First-principles data

monoclinic Sr₂Pt₂AlGa₃Si₂ [C2, #5] was studied in r2SCAN, where its average distance d_avg from Al to the 8 nearest atoms equals 2.814 Å and its average distance d_avg from Ga to the 8 nearest atoms equals 2.820 Å. Within r2SCAN+D3(BJ)-ATM, a (101)-oriented surface of tetragonal barium strontium scandium oxide (BaSr₂Sc₂O₆) [I4/mmm, #139] (12.0 Å slab) is found to have a calculated min. direct gap of 2.939 eV. Within PBEsol, In_Sn in orthorhombic SnGeTe₃ [Ima2, #46] (1-in-6 replacement) is found to have a DOS near EF (about ±0.4 eV) of 0.364 states/eV per atom. Within HSE06, a neutral Y vacancy (3-fold site) in Y8BTe4S3 [R-3m] (32-atom cell, from the pure elements) (remark: doubtful: it includes the strain energy of another functional's geometry) is found to have a formation energy of 1.44 eV. Within MACE-MPA-0 (machine-learned potential), cubic platinum gallium germanide (PtGaGe) [F-43m, #216] is found to have a cell volume per atom of 18.2 Å^3/atom. Bi_Hf (5-fold site) in monoclinic Hf₃S₄Te₂ [C2/m, #12] (1-in-9 replacement) was studied in HSE06+D3(BJ), where its ΔE_sub equals 4.31 eV. A (001)-oriented surface of tetragonal YIr₄Ga₆ intermetallic [I-42m, #121] (13.8 Å slab) was studied in r2SCAN, where its work function Φ equals 4.59 eV. Within r2SCAN, a (100)-oriented surface of tetragonal LaNiGa₃ intermetallic [I-4m2, #119] (4.2 Å slab) is found to have a specific surface energy of 1.14 J m-2. hexagonal SrAgCu intermetallic [P-6m2, #187] was studied in HSE06, where its DOS near EF (about ±0.2 eV) equals 0.323 states/eV per atom and its avg. Fermi velocity vF equals 8.671 10⁵ m/s. The (001) surface of CoSe2 [Fd-3m] (9.6 Å film) was studied in PBEsol, where its ⟨dNN⟩ equals 2.277 Å, its vertical distance between the film's topmost and bottommost nuclei equals 7.197 Å and its shortest interatomic distance equals 2.194 Å. Within r2SCAN, C14 ZrV₂(10-10) surface (8.9 Å slab) is found to have a work function Φ of 3.58 eV. Within PBEsol, Pd_Li in tetragonal lithium chromium fluoride (Li₂CrF₆) [P4₂/mnm, #136] (1-in-8 replacement) is found to have a net spin magnetization integrated over the cell of 11 μB and a largest on-site spin moment of 2.005 μB.